First-principles data

Q: What does DFT-r2SCAN give for vanadium in an interstitial position in diamond-cubic germanium (net spin 3 μB at charge +2 and 4 μB at charge +1) (remark: from an extrapolated curve; such barriers missed their lab check, and real ones can be far lower)?
A: The classical capture barrier from the configuration-coordinate curves (electron capture at charge +2) is 1.38 eV.

Q: What does DFT-PBEsol give for planar-constrained hexagonal h-GaN with 33.3% of the cations replaced by Y (clamped to the wurtzite phase's (0001) plane at -2% biaxial strain, one quasi-random Ga32Y16N48 cell) (remark: not checked against measurements)?
A: The lattice constant a is 3.329 Å and the lattice constant c is 5.607 Å.

Q: What does HSE06 on r2SCAN+rVV10 geometries give for the 180° domain wall on (100) in polar orthorhombic (Pca21) ZrO2 (with the tetragonal pattern kept and the polar layers shifted by half a cell, strained across the polar axis by 0% along a and +3% along b) (remark: not checked against measurements)?
A: The calculated band gap (of a single domain, on the supercell's k-mesh) is 5.4 eV, the calculated band gap (with the walls, on the supercell's k-mesh) is 5.5 eV, the valence band edge relative to a single domain's is -0.02 eV and the conduction band edge relative to a single domain's is 0.02 eV.

Q: What does PBE0-D3(BJ) give for the gas-phase reaction GaH3(py) → GaH3 + pyridine (py: pyridine)?
A: The Ga-N distance to the leaving ligand in the reactant is 2.117 Å, the total Wiberg-Mayer bond order to the leaving ligand is 0.45, the relaxed force constant of the bond that breaks is 94 N/m, the Bader charge on the leaving ligand in the reactant is 0.10 e and the electronic dissociation energy to unrelaxed fragments is 120 kJ/mol.

Task: estimate the transition-state theory on r2SCAN-D4//PBE0-D3(BJ) result for the gas-phase reaction W(OiPr)6 → W(OH)(OiPr)5 + propene (remark: not checked against measurements).
Answer: log10 of the high-pressure rate constant in s⁻¹ (200 °C) -10.4, log10 of the high-pressure rate constant in s⁻¹ (300 °C) -6.1 and log10 of the high-pressure rate constant in s⁻¹ (400 °C) -3.0

Q: What does r2SCAN-D4//PBE0-D3(BJ) give for the gas-phase reaction SnH3(NEtMe) → SnH4 + MeN=CHMe (remark: not checked against measurements)?
A: The activation enthalpy at 298 K (one step) is 228.9 kJ/mol.

Task: estimate the DFT-r2SCAN result for Cu_Ti in a-Ti42Si8N50 (mean over sites) (remark: not checked against measurements; a learned potential made the glass; some hops differ from the host atom's; sites were chosen for an easy hop of the host's atom).
Answer: binding energy to a neighbouring Ti vacancy (positive if they attract) 0.13 eV

Task: estimate the DFT-HSE06 result for the Se–vacancy pair (V_Si–Se_Si) in silicon-I (charge 0, spin 1, about C3v symmetry, nucleus: Se with 3 Si at 2.43 Å, part of the defect, 3.71 Å from the atom with the most spin) (remark: the ground state is unsure).
Answer: net spin on the atom (in its Voronoi cell) 0.020 electrons, net s spin on the atom (in its PAW sphere) -0.002 electrons, net p spin on the atom (in its PAW sphere) 0.002 electrons and net d spin on the atom (in its PAW sphere) 0.002 electrons

Q: What does RPBE//r2SCAN+rVV10 give for the reaction CoCp(CO)2 → Co(CO)2* + C5H5* (CoCp(CO)2 = dicarbonyl(cyclopentadienyl)cobalt) on bare TiN(100) (1.16 nm² cell) (remark: r2SCAN+rVV10 missed its lab check on barriers; a higher saddle may lie on the way; a lower path may exist; the saddle may be that of another motion)?
A: The transition-state energy (relative to the separated reactants) is 1.24 eV.

Q: What does HSE06 on r2SCAN geometries give for an H atom (neighbours Zn at 1.67 Å (which has 2 O), Zn at 1.75 Å (4 O); nearest O at 2.66 and 2.82 Å; H at 1.80 Å) at an O vacancy holding two H (charge +1; as two H on metals; the missing O was bonded to 1 Ga and 2 Zn; nearest metals Zn at 1.7 Å, Zn at 2.6 Å, Ga at 3.5 Å, Zn at 3.5 Å and Zn at 3.5 Å) in amorphous InGaZnO4 (remark: a learned potential made the glass; this form is never the stable one in HSE06)?
A: The isotropic ¹H hyperfine coupling is 488 MHz, the principal ¹H hyperfine value (smallest in size) is 483 MHz, the principal ¹H hyperfine value (middle in size) is 486 MHz and the principal ¹H hyperfine value (largest in size) is 496 MHz.

Q: What does RPBE at r2SCAN's lattice give for the Si–Sc complex (Si_Hf–Sc_Hf) in monoclinic hafnium oxide (P21/c, no. 14) (charge -1, C1 symmetry, local vibrational mode: the highest of 2, mainly a stretch of O-Si) (remark: its lab check passed, but had no case like this)?
A: The harmonic wavenumber is 948 cm-1.

Q: What does HSE06 (partly with r2SCAN force constants) + T-matrix and Boltzmann transport give for Zn on In's site in bixbyite In2O3 (Ia-3) (C2-symmetric In site, charge -1, no free-carrier scattering, 1e20 defects/cm³, 300 K, relaxation-time approximation) (remark: the same calculation in r2SCAN missed its lab check on dopants that give free carriers; the defect's scattering is probably a little low)?
A: The phonon frequency (below which 50% of the heat is carried) is 1.5 THz and the phonon mean free path (below which 50% of the heat is carried) is 130 nm.